DFT results

La3In2Al2 (space group C2/m) / DFT-r2SCAN / La-5d N(EF) per eV per La atom 1.01 / La-4f N(EF) per eV per La atom 0.065 / In-5s N(EF) per eV per In atom 0.018 / In-5p N(EF) per eV per In atom 0.43 / Al-3p N(EF) per eV per Al atom 0.27
Mn2CrSi6 (space group C222) / DFT-r2SCAN / ΔE to next VB (same spin) 0.48 eV
WSrBa2O6 (space group P21/c) / r2SCAN shifted to the HSE06 gap / direct-transition absorption onset at α = 1 × 10⁴ cm⁻¹ 4.80 eV / theoretical E_onset − Eg 0.41 eV / direct-transition absorption onset at α = 10 × 10⁴ cm⁻¹ 4.98 eV / α_dir(589 nm) 0.00 per μm / limiting efficiency of a 0.5-micrometre-thick solar cell based on the direct absorption spectrum 0.0 %
PbCaLi2F8 (space group I-4) / DFT-r2SCAN / volume 12 Å^3/atom
C11H18N2O2 (space group P-1) / r2SCAN+rVV10 / energy spacing of the two uppermost valence bands 0.12 eV
V6Fe4Cu3O24 (space group P-1) / r2SCAN+U / theoretical band gap 1.9 eV
Cu4Zr2ScSi4 (space group Immm) / DFT-r2SCAN / number of 3p electrons per silicon atom in filled states 3.3 / Si 3p-band center vs. EF (occupied states) -3.86 eV
CeTlH2Br8 (space group P-1) / r2SCAN+rVV10 / E_f -0.9 eV per atom
La3Ni8In (space group R3m) / DFT-r2SCAN / real permittivity ε′ at 633 nm 2.8 / imaginary part of the dielectric function at 633 nm 26
TiCaKBr6 (space group C2/c) / r2SCAN+U+rVV10 / saturation magnetisation μ_0M_s 0.039 T
Ga3Pd4NiSr2 (space group P-4m2) / DFT-r2SCAN / optical reflectivity R at 450 nm 52 % / optical reflectivity R at 550 nm 60 % / optical reflectivity R at 633 nm 66 % / optical reflectivity R at 650 nm 67 %
Nb2TaTe6 (space group Cm) / r2SCAN+rVV10 / elastic tensor component C11 50.4 GPa / elastic tensor component C12 26.5 GPa / elastic tensor component C13 22.4 GPa / elastic tensor component C22 103 GPa / elastic tensor component C23 22.2 GPa / elastic tensor component C33 108 GPa
Ba2Pd4GeSb3 (space group P-4m2) / DFT-r2SCAN / number of 4p electrons per germanium atom in filled states 2.9 / Ge 4p-band center vs. EF (occupied states) -2.68 eV / number of 5s electrons per antimony atom in filled states 1.7 / Sb 5s-band center vs. EF (occupied states) -9.57 eV / number of 5p electrons per antimony atom in filled states 3.7 / Sb 5p-band center vs. EF (occupied states) -3.00 eV
Ir5Ru4Ni (space group P4/mmm) / DFT-r2SCAN / unscreened Drude plasma frequency ħω_p 7.48 eV / lowest bare plasma energy over all polarisations 5.72 eV / plasmonic quality factor −ε1/ε2 at 633 nm 0.53 / solar absorptivity of the opaque material 21 % / luminous transmittance of a 10 nm thick film 9 % / width of the hyperbolic region 0.00 eV
RuCr4 (space group I4/m) / DFT-r2SCAN / number of 3d electrons per chromium atom in filled states 5.0 / Cr 3d-band center vs. EF (occupied states) -2.65 eV / number of 4d electrons per ruthenium atom in filled states 7.3 / Ru 4d-band center vs. EF (occupied states) -3.21 eV
Al2Ag2GeS6 (space group C2/m) / DFT-r2SCAN / number of 4d electrons per silver atom in filled states 9.8 / occupied Ag 4d band centre relative to the VBM -2.99 eV / number of 3p electrons per aluminum atom in filled states 1.7 / number of 4s electrons per germanium atom in filled states 1.2 / occupied Ge 4s band centre relative to the VBM -9.07 eV / number of 4p electrons per germanium atom in filled states 2.2